Crystal & System & Functional & Remark & Thermodynamic transition level ε(+3/+1) relative to the valence band maximum of amorphous In$_{2}$O$_{3}$ [eV] \\
\hline
an In vacancy with added 2 H near the interface of amorphous HfO2 on amorphous In2O3 & 0.8 Å into the amorphous In2O3 from interface 1 & TASK & one site in one model; one charge is only metastable; the glass itself may hold the carrier; includes a wider rearrangement of the stack; involves a charge at which the stack's own anions bond to each other; the same calculation in HSE06 missed its lab check & -0.07 \\